DFT results

solid C2H8ClNOSi (SMILES C[N+]1(C)O[SiH2-]1Cl) (molecular crystal, space group P-1, 2 formula units per primitive cell) was studied in PBE0-D4//rev-vdW-DF2 (remark: the same calculation in rev-vdW-DF2 missed its lab check on differences between like compounds; melting and decomposition are ignored; the molecule's bonding changes as it leaves the crystal), where its log10 of the vapor pressure in Pa (-50 °C) equals 1.6, its log10 of the vapor pressure in Pa (0 °C) equals 4.1, its log10 of the vapor pressure in Pa (25 °C) equals 5.0, its log10 of the vapor pressure in Pa (50 °C) equals 5.7 and its sublimation temperature at a vapor pressure of 1 Torr equals 232 K.
solid Ag(C8H23Si3)(C11H20N2) (C8H23Si3 has SMILES CC[Si-]([Si](C)(C)C)[Si](C)(C)C, C11H20N2 has SMILES CC(C)(C)n1[c-][n+](C(C)(C)C)cc1) (molecular crystal, space group P-1, 2 formula units per primitive cell) was studied in r2SCAN-D4//rev-vdW-DF2 (remark: the same calculation in rev-vdW-DF2 missed its lab check on differences between like compounds; melting and decomposition are ignored; this method overstates metal-organics' vapor pressures, on average over tenfold; a very soft mode may overstate the entropy and pressure), where its log10 of the vapor pressure in Pa (25 °C) equals -4.1, its log10 of the vapor pressure in Pa (125 °C) equals 1.9, its log10 of the vapor pressure in Pa (175 °C) equals 3.8, its log10 of the vapor pressure in Pa (225 °C) equals 5.4 and its sublimation temperature at a vapor pressure of 1 Torr equals 404 K.
Within r2SCAN+rVV10//rev-vdW-DF2, solid Sn(C7H15N2O)2 (C7H15N2O has SMILES CN(C)C([O-])=NC(C)(C)C) (molecular crystal, space group P-1, 2 formula units per primitive cell) (remark: the same calculation in rev-vdW-DF2 missed its lab check on differences between like compounds; melting and decomposition are ignored) is found to have a log10 of the vapor pressure in Pa (25 °C) of -4.4, a log10 of the vapor pressure in Pa (75 °C) of -1.2, a log10 of the vapor pressure in Pa (125 °C) of 1.1, a log10 of the vapor pressure in Pa (175 °C) of 3.0 and a sublimation temperature at a vapor pressure of 1 Torr of 424 K.
In2I6 as a crystalline solid (molecular crystal, space group P21/c, 2 formula units per primitive cell, hypothetical packing copied from the Ga analogue) was studied in PBE0-D4//rev-vdW-DF2 (remark: the same calculation in rev-vdW-DF2 missed its lab check on differences between like compounds; melting and decomposition are ignored; the real compound may be bridged, and far less volatile), where its log10 of the vapor pressure in Pa (25 °C) equals -8.0, its log10 of the vapor pressure in Pa (150 °C) equals -1.4, its log10 of the vapor pressure in Pa (200 °C) equals 0.3, its log10 of the vapor pressure in Pa (250 °C) equals 1.6 and its sublimation temperature at a vapor pressure of 1 Torr equals 543 K.